Simulation summary

When an O atom (bonded to 1 Ga and 2 Zn at 1.80 to 1.94 Å) in In-Ga-Zn oxide (amorphous, 1:3:6 metal atomic ratio) (undefected host, quenched structure no. 7) is calculated with r2SCAN (remark: such values missed their lab check; a learned potential made the glass), the quadrupole coupling C_Q of ¹⁷O is 5.05 MHz and the field-gradient asymmetry η is 0.44.
When an O atom (bonded to 1 In and 2 Ga at 1.84 to 2.13 Å) in amorphous In-Ga oxide (In:Ga = 1:5) (defect-free, quenched sample 6) is calculated with HSE06 on r²SCAN geometries (remark: such values missed their lab check; a learned potential made the glass), the quadrupole coupling C_Q of ¹⁷O is 5.65 MHz.
We ran HSE06 on r²SCAN geometries on an O atom (bonded to 1 In and 2 Ga at 1.78 to 2.09 Å) in In-Ga-Zn oxide (amorphous, 3:2:1 metal atomic ratio) (undefected host, quenched structure no. 8) (remark: such values missed their lab check; a learned potential made the glass) and found that its quadrupole coupling C_Q of ¹⁷O is 5.27 MHz.
We ran HSE06 on r²SCAN geometries on an O atom (bonded to 1 In and 2 Ga at 1.83 to 2.14 Å) (the higher in coupling of 2 such) in In-Ga-Zn oxide (amorphous, 1:2:1 metal atomic ratio) (undefected host, quenched structure no. 6) (remark: such values missed their lab check; a learned potential made the glass) and found that its quadrupole coupling C_Q of ¹⁷O is 5.01 MHz.
We ran HSE06 on r²SCAN geometries on an O atom (bonded to 2 Ga and 1 Zn; 3.36 Å from the defect) at an O vacancy holding one H (charge -1; as H on metal; the missing O was bonded to 3 Ga; nearest metals Ga at 1.6 Å, Ga at 2.1 Å, Ga at 2.2 Å, Zn at 3.2 Å and Ga at 3.6 Å) in Ga-Zn-O in the amorphous phase (Ga:Zn at. ratio 5:1) (remark: such values missed their lab check; a learned potential made the glass; metals trap two of the electrons; the sign means little, as η is near 1) and found that its quadrupole coupling C_Q of ¹⁷O is 5.15 MHz.
When an O atom (bonded to 2 In and 1 Ga; 2.94 Å from the defect) at an O vacancy holding two H (charge 0; as two H on metals; the missing O was bonded to 1 In and 2 Ga; nearest metals Ga at 2.0 Å, Ga at 2.2 Å, In at 2.3 Å, Ga at 2.8 Å and Ga at 3.5 Å) in In-Ga-O in the amorphous phase (In:Ga at. ratio 1:2) is calculated with HSE06 on r²SCAN geometries (remark: such values missed their lab check; a learned potential made the glass), the quadrupole coupling C_Q of ¹⁷O is 4.48 MHz.
We ran LAK on r²SCAN geometries on an O atom (bonded to 1 Ga and 2 Zn; 3.34 Å from the defect) at an O vacancy holding one H (charge -1; as H on metal; the missing O was bonded to 1 Ga and 3 Zn; nearest metals Zn at 1.6 Å, Zn at 2.2 Å, Zn at 2.2 Å, Ga at 2.3 Å and Zn at 3.3 Å) in Ga-Zn-O in the amorphous phase (Ga:Zn at. ratio 1:5) (remark: such values missed their lab check; a learned potential made the glass; it may ionize in a larger cell; metals trap two of the electrons, and in HSE06 such forms are almost never as stable as charge +1) and found that its quadrupole coupling C_Q of ¹⁷O is 4.95 MHz.
We ran r2SCAN on an O atom (bonded to 4 Zn; 3.03 Å from the defect) at interstitial H (charge +1; as a hydroxyl; nearest metals Zn at 2.2 Å, Zn at 2.3 Å, Zn at 2.5 Å, Zn at 2.8 Å and Zn at 2.9 Å) in amorphous In-Zn oxide (In:Zn = 1:5) (remark: such values missed their lab check; a learned potential made the glass) and found that its quadrupole coupling C_Q of ¹⁷O is 3.12 MHz and its field-gradient asymmetry η is 0.61.
When an O atom (bonded to 3 Ga and 1 Zn; 2.88 Å from the defect) at interstitial H (charge +1; as a hydroxyl; nearest metals Ga at 2.4 Å, Ga at 2.4 Å, Ga at 2.6 Å, Ga at 2.9 Å and Ga at 2.9 Å) in Ga-Zn-O in the amorphous phase (Ga:Zn at. ratio 2:1) is calculated with HSE06 on r²SCAN geometries (remark: such values missed their lab check; a learned potential made the glass; includes a lasting rearrangement of the glass), the quadrupole coupling C_Q of ¹⁷O is -3.18 MHz.
We ran HSE06 on r²SCAN geometries on an O atom (bonded to 2 Ga and 1 Zn; to 2 Ga and 2 Zn without the defect; 2.03 Å from the defect) at an O vacancy (charge +2; the missing O was bonded to 2 Ga and 1 Zn; nearest metals Zn at 1.6 Å, Ga at 2.2 Å, Ga at 2.6 Å, Zn at 3.2 Å and Ga at 3.3 Å) in amorphous Ga-Zn oxide (Ga:Zn = 1:1) (remark: such values missed their lab check; a learned potential made the glass; includes a lasting rearrangement of the glass) and found that its quadrupole coupling C_Q of ¹⁷O is 5.76 MHz.
When an O atom (bonded to 2 In and 2 Zn; 3.86 Å from the defect) at two interstitial H from a split H2 (charge 0; as one H on metal and a hydroxyl; the metals nearest to either H are Zn at 1.7 Å, Zn at 1.8 Å, Zn at 2.2 Å, In at 2.6 Å and In at 2.8 Å) in In-Ga-Zn oxide (amorphous, 2:1:3 metal atomic ratio) is calculated with HSE06 on r²SCAN geometries (remark: such values missed their lab check; a learned potential made the glass), the quadrupole coupling C_Q of ¹⁷O is -2.28 MHz.
When an O atom (bonded to 1 In and 3 Ga at 1.92 to 2.20 Å) in In-Ga-Zn oxide (amorphous, 1:4:1 metal atomic ratio) (undefected host, quenched structure no. 7) is calculated with r2SCAN (remark: such values missed their lab check; a learned potential made the glass), the quadrupole coupling C_Q of ¹⁷O is 2.48 MHz and the field-gradient asymmetry η is 0.75.
When an O atom (bonded to 1 In, 1 Ga and 2 Zn at 1.87 to 2.24 Å) in In-Ga-Zn oxide (amorphous, 5:1:3 metal atomic ratio) (undefected host, quenched structure no. 6) is calculated with HSE06 on r²SCAN geometries (remark: such values missed their lab check; a learned potential made the glass), the quadrupole coupling C_Q of ¹⁷O is -1.99 MHz.
When an O atom (bonded to 2 In and 2 Zn at 1.93 to 2.23 Å) (the higher in coupling of 2 such) in amorphous In-Zn oxide (In:Zn = 1:2) (defect-free, quenched sample 7) is calculated with HSE06 on r²SCAN geometries (remark: such values missed their lab check; a learned potential made the glass; the sign means little, as η is near 1), the quadrupole coupling C_Q of ¹⁷O is 3.22 MHz.
We ran HSE06 on r²SCAN geometries on an O atom (bonded to 2 In and 1 Ga at 1.90 to 2.18 Å) (the higher in coupling of 2 such) in In-Ga-O in the amorphous phase (In:Ga at. ratio 3:1) (undefected host, quenched structure no. 8) (remark: such values missed their lab check; a learned potential made the glass) and found that its quadrupole coupling C_Q of ¹⁷O is 4.99 MHz.
When an O atom (bonded to 2 Ga and 1 Zn; 2.67 Å from the defect) at interstitial H (charge -1; as a hydroxyl; nearest metals Zn at 2.4 Å, Zn at 2.4 Å, Zn at 2.7 Å, Zn at 2.9 Å and Ga at 3.3 Å) in Ga-Zn-O in the amorphous phase (Ga:Zn at. ratio 1:2) is calculated with r2SCAN (remark: such values missed their lab check; a learned potential made the glass; metals trap two of the electrons, and in HSE06 such forms are almost never as stable as charge +1; includes a lasting rearrangement of the glass), the quadrupole coupling C_Q of ¹⁷O is 5.64 MHz and the field-gradient asymmetry η is 0.38.
When an O atom (bonded to 1 In and 2 Ga; 3.43 Å from the defect) at two interstitial H from a split H2 (charge 0; as one H on metal and a hydroxyl; the metals nearest to either H are Zn at 1.9 Å, In at 1.9 Å, Ga at 2.4 Å, In at 2.5 Å and Zn at 3.2 Å) in a-InGaZnO4 at a low density of 4.75 g/cm³ is calculated with r2SCAN (remark: such values missed their lab check; a learned potential made the glass), the quadrupole coupling C_Q of ¹⁷O is 5.60 MHz and the field-gradient asymmetry η is 0.29.
When an O atom (bonded to 3 In and 1 Zn; 3.60 Å from the defect) at interstitial H (charge -1; as a hydroxyl; nearest metals Zn at 2.2 Å, In at 2.4 Å, In at 2.5 Å, In at 2.7 Å and In at 3.1 Å) in amorphous In-Zn oxide (In:Zn = 5:1) is calculated with r2SCAN (remark: such values missed their lab check; a learned potential made the glass; the structure isn't a minimum in HSE06; it may ionize in a larger cell; metals trap two of the electrons, and in HSE06 such forms are almost never as stable as charge +1; includes a lasting rearrangement of the glass), the quadrupole coupling C_Q of ¹⁷O is 2.75 MHz and the field-gradient asymmetry η is 0.78.
We ran r2SCAN on an O atom (bonded to 2 In and 1 Ga at 1.83 to 2.20 Å) in In-Ga-O in the amorphous phase (In:Ga at. ratio 2:1) (undefected host, quenched structure no. 3) (remark: such values missed their lab check; a learned potential made the glass; the sign means little, as η is near 1) and found that its quadrupole coupling C_Q of ¹⁷O is -4.44 MHz and its field-gradient asymmetry η is 0.92.
We ran LAK on r²SCAN geometries on an O atom (bonded to 3 In and 1 Zn; 3.60 Å from the defect) at interstitial H (charge -1; as a hydroxyl; nearest metals Zn at 2.5 Å, Zn at 2.6 Å, In at 2.7 Å, In at 2.8 Å and In at 2.9 Å) in In-Zn-O in the amorphous phase (In:Zn at. ratio 2:1) (remark: such values missed their lab check; a learned potential made the glass; metals trap two of the electrons, and in HSE06 such forms are almost never as stable as charge +1; includes a lasting rearrangement of the glass) and found that its quadrupole coupling C_Q of ¹⁷O is 2.24 MHz.
When an O atom (bonded to 3 In and 1 Zn; to 2 In and 1 Zn without the defect; 3.17 Å from the defect) at an O vacancy holding one H (charge -1; as H on metal; the missing O was bonded to 1 In, 2 Ga and 1 Zn; nearest metals Ga at 1.6 Å, Ga at 1.8 Å, Zn at 2.5 Å, In at 2.8 Å and Ga at 3.3 Å) in In-Ga-Zn oxide (amorphous, 2:3:1 metal atomic ratio) is calculated with LAK on r²SCAN geometries (remark: such values missed their lab check; a learned potential made the glass; metals trap two of the electrons, and in HSE06 such forms are almost never as stable as charge +1), the quadrupole coupling C_Q of ¹⁷O is 2.55 MHz.
When an O atom (bonded to 3 In and 1 Zn at 2.10 to 2.22 Å) in In-Ga-Zn oxide (amorphous, 2:1:2 metal atomic ratio) (undefected host, quenched structure no. 5) is calculated with HSE06 on r²SCAN geometries (remark: such values missed their lab check; a learned potential made the glass), the quadrupole coupling C_Q of ¹⁷O is -2.81 MHz.
When an O atom (bonded to 2 In and 2 Ga; 3.01 Å from the defect) at an O vacancy (charge +2; the missing O was bonded to 2 In and 1 Ga; nearest metals In at 1.9 Å, In at 2.3 Å, Ga at 2.6 Å, Ga at 3.1 Å and In at 3.2 Å) in In-Ga-O in the amorphous phase (In:Ga at. ratio 1:1) is calculated with r2SCAN (remark: such values missed their lab check; a learned potential made the glass; the sign means little, as η is near 1), the quadrupole coupling C_Q of ¹⁷O is 2.79 MHz and the field-gradient asymmetry η is 0.90.
We ran r2SCAN on an O atom (bonded to 1 In, 1 Ga and 2 Zn; 2.90 Å from the defect) at an O vacancy holding one H (charge -1; as H on metal; the missing O was bonded to 1 In and 2 Zn; nearest metals Zn at 1.8 Å, In at 1.9 Å, Zn at 1.9 Å, In at 3.1 Å and Ga at 3.5 Å) in In-Ga-Zn oxide (amorphous, 3:1:2 metal atomic ratio) (remark: such values missed their lab check; a learned potential made the glass; it may ionize in a larger cell; metals trap two of the electrons, and in HSE06 such forms are almost never as stable as charge +1; the sign means little, as η is near 1) and found that its quadrupole coupling C_Q of ¹⁷O is -2.39 MHz and its field-gradient asymmetry η is 0.93.
When an O atom (bonded to 3 In and 1 Zn; to 2 In and 1 Zn without the defect; 3.74 Å from the defect) at interstitial H (charge +1; as a hydroxyl; nearest metals Zn at 2.3 Å, Zn at 2.5 Å, In at 2.6 Å, In at 2.8 Å and In at 2.8 Å) in amorphous In-Ga-Zn oxide (In:Ga:Zn = 3:1:1) is calculated with HSE06 on r²SCAN geometries (remark: such values missed their lab check; a learned potential made the glass; includes a lasting rearrangement of the glass), the quadrupole coupling C_Q of ¹⁷O is 4.04 MHz.
When an O atom (bonded to 4 In; 2.59 Å from the defect) at an O vacancy holding two H (charge 0; as two H on metals; the missing O was bonded to 4 In; nearest metals In at 2.1 Å, In at 2.2 Å, In at 2.4 Å, In at 2.9 Å and In at 3.9 Å) in amorphous form of In2O3 is calculated with HSE06 on r²SCAN geometries (remark: such values missed their lab check; a learned potential made the glass), the quadrupole coupling C_Q of ¹⁷O is 2.72 MHz.
When an O atom (bonded to 1 In and 3 Zn at 1.89 to 2.25 Å) in amorphous In-Ga-Zn oxide (In:Ga:Zn = 2:1:1) (defect-free, quenched sample 8) is calculated with HSE06 on r²SCAN geometries (remark: such values missed their lab check; a learned potential made the glass), the quadrupole coupling C_Q of ¹⁷O is 1.48 MHz.
When an O atom (bonded to 3 Ga at 1.84 to 1.89 Å) (the highest in coupling of 4 such) in amorphous Ga2O3 (defect-free, quenched sample 5) is calculated with r2SCAN (remark: such values missed their lab check; a learned potential made the glass), the quadrupole coupling C_Q of ¹⁷O is 6.04 MHz and the field-gradient asymmetry η is 0.63.
When an O atom (bonded to 4 In; 3.05 Å from the defect) at an O vacancy (charge 0; the missing O was bonded to 2 In and 2 Zn; nearest metals Zn at 1.8 Å, In at 2.2 Å, In at 2.2 Å, Zn at 2.4 Å and Zn at 3.1 Å) in In-Zn-O in the amorphous phase (In:Zn at. ratio 1:3) is calculated with r2SCAN (remark: such values missed their lab check; a learned potential made the glass; it may ionize in a larger cell), the quadrupole coupling C_Q of ¹⁷O is 2.14 MHz and the field-gradient asymmetry η is 0.37.
When an O atom (bonded to 2 In and 2 Zn; 3.05 Å from the defect) (the lower in coupling of 2 such) at an O vacancy holding one H (charge -1; as H on metal; the missing O was bonded to 1 In, 1 Ga and 2 Zn; nearest metals Ga at 1.9 Å, Zn at 2.1 Å, In at 2.4 Å, Zn at 2.6 Å and In at 3.3 Å) in In-Ga-Zn oxide (amorphous, 1:1:4 metal atomic ratio) is calculated with r2SCAN (remark: such values missed their lab check; a learned potential made the glass; it may ionize in a larger cell; metals trap two of the electrons, and in HSE06 such forms are almost never as stable as charge +1), the quadrupole coupling C_Q of ¹⁷O is 1.85 MHz and the field-gradient asymmetry η is 0.87.